With r2SCAN+rVV10, we obtain for Pm2InTe (Cmcm) an energy of formation of -1.20 eV/atom.

With DFT (r2SCAN), we obtain for rhombohedral PdSnF6 (R-3, No. 148) an energy of formation of -2.23 eV/atom.

With DFT (r2SCAN), we obtain for Sc32Sb31 (Im-3m) (no spin) an energy of formation of -0.69 eV/atom.

With DFT (PBEsol), we obtain for 6H-perovskite LiBa3Ir2O9 an energy of formation of -1.89 eV/atom.

Calculations on tetragonal SrNi4As2 (P42/mnm, No. 136) with r2SCAN+rVV10 yield an energy of formation of -0.45 eV/atom.

Calculations on NaCl-type SnSe with r2SCAN+rVV10 yield an energy of formation of -0.44 eV/atom. In the lab, SnSe (Pnma) shows a formation enthalpy of -88.7 kJ/mol (298.15 K).

Calculations on orthorhombic BaIrGa3 (Imma, No. 74) with r2SCAN+rVV10 yield an energy of formation of -0.59 eV/atom.

Calculations on tetragonal Ca2Pd7ZnP3 (I-4m2, No. 119) with DFT (r2SCAN) yield an energy of formation of -0.84 eV/atom.

Calculations on MgHgSn2P4 (I-4) with r2SCAN+rVV10 yield an energy of formation of -0.20 eV/atom.

With r2SCAN+U, we obtain for perovskite LuGaO3 (Pnma, No. 62) an energy of formation of -3.06 eV/atom.

With r2SCAN+rVV10, we obtain for Ba5Nb4O15 (P-3m1) an energy of formation of -3.29 eV/atom.

With DFT (r2SCAN), we obtain for hexagonal ScPd5 (P6/mmm, No. 191) an energy of formation of -0.34 eV/atom.

Calculations on rhombohedral Bi6VO12 (R-3, No. 148) with DFT (r2SCAN) yield an energy of formation of -1.43 eV/atom.

Calculations on monoclinic Ca7TiIr16O48 (C2/m, No. 12) with DFT (r2SCAN) yield an energy of formation of -1.40 eV/atom.

Calculations on hexagonal Sc3SiN2 (P63/mmc, No. 194) with DFT (r2SCAN) yield an energy of formation of -1.65 eV/atom.

Calculations on monoclinic Cs12Hg11GeSb12Se36 (Cm, No. 8) with hybrid DFT (HSE06) yield an energy of formation of -0.60 eV/atom.